Simulation summary

Formula, System, Functional, Remark, Result
the aqueous cleavage of the Ga-O bond of Ga(OH)F(H2O)-OGa(OH)2(H2O) (a cluster model of Ga2O3) by F⁻, "3 further explicit waters, etchant at 1 mol/L, a path on which the metal first binds the new group", LC-ωPBE-D3(BJ)/SMD//B3LYP-D4, "this method missed its lab check; includes the metal's uptake of water; the metal may hold too few waters; forms with a further bridge, which can be much lower, were left out", "ΔG of the reactant complex vs. separated reactants (25 °C) 1.1 kJ/mol; relative Gibbs energy of TS1 (Ga-F bond forming and H transfer, 25 °C, separated reactants taken as zero) 9.3 kJ/mol; G_rel of the intermediate after coordination of a new non-water ligand to the metal and before bond cleavage (25 °C, reference: separated reactants) -9.1 kJ/mol; ΔG(isolated reactants → transition state 2) for cleavage of the Ga–O bond at 25 °C 15.7 kJ/mol; free energy of the product complex with respect to the isolated reactants at 25 °C 0.0 kJ/mol"
reaction in water of the OH⁻ anion with the silicon nitride model compound Si(OH)3-NHSiH3 to break the Si–N bond, "associative attack at 1 molar etchant, with 3 more water molecules included explicitly", ωB97M-V/SMD//B3LYP-D4, this method missed its lab check, "ΔG of the reactant complex vs. separated reactants (25 °C) -10.8 kJ/mol; free energy of the Si–O bond-forming transition state TS1 relative to the isolated reactants at 25 °C 35.6 kJ/mol; ΔG(INT1, adduct) at 25 °C relative to separated reactants 10.3 kJ/mol; free energy of the hydrogen-transfer transition state TS2 with respect to the isolated reactants at 25 °C 46.2 kJ/mol; relative Gibbs energy of the adduct INT2 (25 °C, separated reactants as zero) 31.2 kJ/mol; Gibbs free energy of TS3 (Si-N bond cleavage) relative to the separated reactants at 25 °C 32.9 kJ/mol"
aqueous-phase Si–Cl bond cleavage by H2O in a Si(SiH3)3–Cl cluster representing silicon after halogen etching, associative reaction in pure water with 3 more waters included explicitly, ωB97M-V/C-PCM//B3LYP-D4, this method missed its lab check, "ΔG of the reactant complex vs. separated reactants (25 °C) 22.6 kJ/mol; Gibbs free energy change for forming the intermediate adduct from the separated reactants at 25 °C 18.5 kJ/mol; ΔG_TS2 (Si-Cl breaking + H transfer, T = 25 °C, relative to the free reactants) 28.9 kJ/mol; free energy of the product complex with respect to the isolated reactants at 25 °C 16.0 kJ/mol"
the aqueous cleavage of the Si-Ge bond of SiH2(OH)-Ge(GeH3)3 (a cluster model of SiGe) by HF, "3 further explicit waters, etchant at 1 mol/L, associative path", ωB97M-V/SMD//B3LYP-D4, this method missed its lab check, "ΔG of the reactant complex vs. separated reactants (25 °C) 23.0 kJ/mol; G(TS1) − ΣG(isolated reactants) at 25 °C (Si–F bond formation and 2 H transfers) 54.6 kJ/mol; ΔG(INT1, adduct) at 25 °C relative to separated reactants 53.5 kJ/mol; second-intermediate free energy referenced to the free reactants (bond broken, entering group bonded to the centre, 25 °C) 33.8 kJ/mol; ΔG‡ for H transfer via TS3 measured from the separated reactants at 25 °C 38.4 kJ/mol; free energy of the product complex with respect to the isolated reactants at 25 °C -69.6 kJ/mol"
Si–H cleavage reaction of SiF3-H with OH⁻ in water, "associative attack at 1 molar etchant, with 3 more water molecules included explicitly", r2SCAN-D4/SMD//B3LYP-D4, this method missed its lab check, "ΔG of the reactant complex vs. separated reactants (25 °C) 28.9 kJ/mol; Gibbs free energy change for forming the intermediate adduct from the separated reactants at 25 °C -71.2 kJ/mol; Gibbs energy of the second transition state relative to the separated reactants (Si-O forms, Si-H breaks and 3 H transfers, 25 °C) 6.7 kJ/mol; free energy of the product complex with respect to the isolated reactants at 25 °C -163.2 kJ/mol"
the aqueous cleavage of the Si-N bond of Si(NH2)3-NHCH3 (a cluster model of SiCN) by OH⁻, "3 further explicit waters, etchant at 1 mol/L, associative path", LC-ωPBE-D3(BJ)/SMD//B3LYP-D4, this method missed its lab check, "ΔG of the reactant complex vs. separated reactants (25 °C) 26.4 kJ/mol; free energy of the Si–O bond-forming transition state TS1 relative to the isolated reactants at 25 °C 82.6 kJ/mol; ΔG(INT1, adduct) at 25 °C relative to separated reactants 51.3 kJ/mol; relative Gibbs energy of the adduct INT2 (25 °C, separated reactants as zero) 30.0 kJ/mol; free energy of the product complex with respect to the isolated reactants at 25 °C -21.7 kJ/mol"
Si-N bond breaking by HF(aq) in SiCN modeled as a Si(OH)3-NHSi(CH3)3 cluster, "associative attack at 1 molar etchant, with 3 more water molecules included explicitly", LC-ωPBE-D3(BJ)/SMD//B3LYP-D4, this method missed its lab check, ΔG of the reactant complex vs. separated reactants (25 °C) 9.3 kJ/mol; free energy of the Si–F bond-forming transition state TS1 relative to the isolated reactants at 25 °C 26.7 kJ/mol; Gibbs free energy change for forming the intermediate adduct from the separated reactants at 25 °C -20.8 kJ/mol; ΔG(isolated reactants → transition state 2) for cleavage of the Si–N bond at 25 °C 2.1 kJ/mol; free energy of the product complex with respect to the isolated reactants at 25 °C -32.4 kJ/mol
the aqueous cleavage of the Si-O bond of Si(OH)3-OH by H2O2 (keeping its O-O bond), "3 further explicit waters, etchant at 1 mol/L, associative path", ωB97M-V/SMD//B3LYP-D4, this method missed its lab check, "ΔG of the reactant complex vs. separated reactants (25 °C) 18.0 kJ/mol; ΔG(INT1, adduct) at 25 °C relative to separated reactants 77.3 kJ/mol; relative Gibbs energy of the adduct INT2 (25 °C, separated reactants as zero) 62.9 kJ/mol; relative free energy ΔG of the adduct INT3 at 25 °C with the separated reactants as reference 61.6 kJ/mol; Gibbs free energy of TS3 (Si-O bond cleavage) relative to the separated reactants at 25 °C 64.2 kJ/mol; free energy of the product complex with respect to the isolated reactants at 25 °C 29.8 kJ/mol"
Sn-O bond breaking by F⁻(aq) in SnO2 modeled as a Sn(OH)3-OSn(OH)3 cluster, "3 additional explicit water molecules, 1 M etchant, pathway in which the metal first binds the incoming group", PBE0-D3(BJ)/SMD//B3LYP-D4, "this method missed its lab check; includes the metal's uptake of water; the metal may hold too few waters; forms with a further bridge, which can be much lower, were left out", "ΔG of the reactant complex vs. separated reactants (25 °C) -52.9 kJ/mol; G(TS1) − ΣG(isolated reactants) at 25 °C (Sn–F bond formation and 2 H transfers) -17.2 kJ/mol; G_rel of the intermediate after coordination of a new non-water ligand to the metal and before bond cleavage (25 °C, reference: separated reactants) -38.5 kJ/mol; ΔG(isolated reactants → transition state 2) for cleavage of the Sn–O bond at 25 °C -35.0 kJ/mol; free energy of the product complex with respect to the isolated reactants at 25 °C -60.9 kJ/mol"
cleavage of the Si–Si bond in the Si cluster model Si(SiH3)F2-SiH3 by aqueous H2F3⁻, "associative attack at 1 molar etchant, with 3 more water molecules included explicitly", DLPNO-CCSD(T)/CBS//B3LYP-D4 plus ωB97M-V/SMD solvation, this method missed its lab check, "ΔG of the reactant complex vs. separated reactants (25 °C) 20.0 kJ/mol; ΔG(INT1, adduct) at 25 °C relative to separated reactants 5.2 kJ/mol; second-intermediate free energy referenced to the free reactants (bond broken, entering group bonded to the centre, 25 °C) 66.2 kJ/mol; free energy of TS3 with respect to the isolated reactants at 25 °C for Si–F bond formation with 3 hydrogen transfers 73.0 kJ/mol; free energy of the product complex with respect to the isolated reactants at 25 °C -131.0 kJ/mol"
reaction in water of the OH⁻ anion with the silicon nitride model compound Si(OH)3-NH2 to break the Si–N bond, "1 further explicit water, etchant at 1 mol/L, associative path", ωB97M-V/C-PCM//B3LYP-D4, "this method missed its lab check; with so few waters the separated reactants lie too high, so the etchant seems too reactive", "ΔG of the reactant complex vs. separated reactants (25 °C) -26.9 kJ/mol; relative Gibbs energy of TS1 (Si-O bond forming and H transfer, 25 °C, separated reactants taken as zero) 12.3 kJ/mol; ΔG(INT1, adduct) at 25 °C relative to separated reactants -12.3 kJ/mol; free energy of the hydrogen-transfer transition state TS2 with respect to the isolated reactants at 25 °C 0.8 kJ/mol; relative Gibbs energy of the adduct INT2 (25 °C, separated reactants as zero) -9.2 kJ/mol; relative free energy ΔG of the adduct INT3 at 25 °C with the separated reactants as reference -11.8 kJ/mol"
attack of aqueous OH⁻ on SiGe beneath its native oxide (modeled by the Si(OSiH3)3-GeH3 cluster) with rupture of the Si–Ge bond, "associative attack at 1 molar etchant, with 3 more water molecules included explicitly", ωB97M-V/SMD//B3LYP-D4, this method missed its lab check, "ΔG of the reactant complex vs. separated reactants (25 °C) 35.8 kJ/mol; free energy of the Si–O bond-forming transition state TS1 relative to the isolated reactants at 25 °C 43.9 kJ/mol; ΔG(INT1, adduct) at 25 °C relative to separated reactants -0.9 kJ/mol; ΔG(isolated reactants → transition state 2) for cleavage of the Si–Ge bond at 25 °C 7.3 kJ/mol; second-intermediate free energy referenced to the free reactants (bond broken, entering group bonded to the centre, 25 °C) -42.9 kJ/mol; ΔG‡ for H transfer via TS3 measured from the separated reactants at 25 °C -29.5 kJ/mol"